Formula; Symmetry; System; Functional; Remark; Defect formation energy [eV]
Cr₃WNb₄N₄; Amm2, #38; neutral chromium vacancy (14-fold site), 24-atom cell, chemical potentials of the pure elements; HSE06; doubtful: it includes the strain energy of another functional's geometry; 2.67